Calculated properties

Na₂SrPbBr₆ (R3) | GGA-PBEsol | lowest zone-center optical phonon frequency (negative if imaginary): 40.52 cm-1 | relative permittivity εr (electronic contribution, averaged over directions): 3.511 | static refractive index n(0) averaged over directions: 1.874 | extraordinary minus ordinary refractive index: -0.007
AgGaSe2O8 (C2/m) | r²SCAN | lowest zone-center optical phonon frequency (negative if imaginary): 47.61 cm-1 | κl,avg (300 K): 1.279 W/(m·K) | isotropic average of the lattice thermal conductivity tensor at 300 K in the absence of isotopic disorder: 1.282 W/(m·K)